First-principles data

Formula  Space group  Case  Theory  Remark  Result
clean (111) surface of iridium  -  N atom (bonded to 2 C and Hf, and to Ir of the surface; one of 2 alike) of intact adsorbed Hf(NMe2)4, at a coverage of 0.98/nm²  r2SCAN ΔSCF on r2SCAN+rVV10 geometries  not checked against measurements  core-level N 1s binding-energy shift (relative to N bonded to 2 C and Hf in gaseous Hf(NMe2)4, after adding the adsorbate-free surface's work function) 0.56 eV; initial-state part of the N 1s shift (relative to N bonded to 2 C and Hf in gaseous Hf(NMe2)4, after adding the adsorbate-free surface's work function) 3.03 eV; final-state (screening) part of the N 1s shift (relative to N bonded to 2 C and Hf in gaseous Hf(NMe2)4, after adding the adsorbate-free surface's work function) -2.47 eV
hexagonal gallium nitride  -  Oᵢ center, charge -2, atom: N with 4 Ga at 1.88 to 2.02 Å, 2.5 Å from the defect  r2SCAN ΔSCF  such values missed their lab check  core-level N 1s binding-energy shift (relative to the perfect crystal) -1.49 eV; initial-state part of the N 1s shift (relative to the perfect crystal) -1.49 eV; final-state (screening) part of the N 1s shift (relative to the perfect crystal) 0.00 eV
clean anatase-TiO₂(101) slab  -  N atom (in C6H18HfN3; bonded to 2 C and Hf, and to Ti of the surface; one of 2 alike) of the adsorbed product of the step Hf(NMe2)4 → Hf(NMe2)3* + NMe2*, at a coverage of 0.86/nm²  r2SCAN ΔSCF on r2SCAN+rVV10 geometries  not checked against measurements; the product may have lower forms  core-level N 1s binding-energy shift (relative to N bonded to 2 C and Hf in gaseous Hf(NMe2)4) 0.50 eV; initial-state part of the N 1s shift (relative to N bonded to 2 C and Hf in gaseous Hf(NMe2)4) 1.93 eV; final-state (screening) part of the N 1s shift (relative to N bonded to 2 C and Hf in gaseous Hf(NMe2)4) -1.43 eV
alpha-quartz SiO2  P3221  C on O's site next to N on O's site, charge +1, atom: N with 1 C at 1.33 Å and 2 Si at 1.84 to 1.89 Å, part of the defect  r2SCAN ΔSCF  such values missed their lab check  core-level N 1s binding-energy shift (relative to N on O's site at charge -1) 6.95 eV; initial-state part of the N 1s shift (relative to N on O's site at charge -1) 7.34 eV; final-state (screening) part of the N 1s shift (relative to N on O's site at charge -1) -0.39 eV